Calculated properties

amorphous In-Ga-Zn-O (In:Ga:Zn = 1:3:6), O atom (bonded to 2 In and 2 Zn; 2.84 Å from the defect) at interstitial H (charge -1; as H on metal; nearest metals In at 1.8 Å, Zn at 1.9 Å, Zn at 2.5 Å, Zn at 3.0 Å and Zn at 3.0 Å)
functional: HSE06 on r2SCAN geometries
remark: such values missed their lab check; a learned potential made the glass; usually not the lowest form at this charge
quadrupole coupling C_Q of ¹⁷O: -2.63 MHz

gaseous ScF, name: scandium monofluoride
functional: binary-encounter-Bethe (BEB) theory on G0W0 levels//ωB97X-D3(BJ)
remark: not checked against measurements; spin-contaminated
total electron-impact ionization cross section at 8 eV: 0.535 Å²
total electron-impact ionization cross section at 10 eV: 1.29 Å²
total electron-impact ionization cross section at 12 eV: 1.91 Å²
total electron-impact ionization cross section at 15 eV: 2.63 Å²
total electron-impact ionization cross section at 20 eV: 3.78 Å²
total electron-impact ionization cross section at 30 eV: 5.01 Å²

Si–N bond cleavage in Si(NH<sub>2</sub>)<sub>3</sub>-NH<sub>2</sub> (silicon nitride cluster model) via acid hydrolysis with aqueous H<sub>3</sub>O⁺, plus 2 explicit H2O, etchant conc. 1 M, proceeding associatively
functional: LC-ωPBE-D3(BJ)/SMD//B3LYP-D4
remark: this method missed its lab check
Gibbs energy of the product complex relative to the separated reactants (25 °C): -156.0 kJ/mol

low-cristobalite SiO<sub>2</sub>(101) covered with OCH<sub>3</sub> at an areal density of 4.9 nm⁻², C atom (in C3H9Si; bonded to 3 H and Si; one of 3 alike) of reacted SiMe3(NMe2) (split into C3H9Si (on O) and C3H9N (with CH3 from the slab, with no bond to the surface)), adsorbed at an areal density of 0.61/nm²
functional: PBEsol ΔSCF on r2SCAN+rVV10 geometries
remark: its lab check passed, but had no case like this; other products may be lower
core-level C 1s binding energy (from the vacuum level of the adsorbate-free surface, calibrated to one measured line): 288.71 eV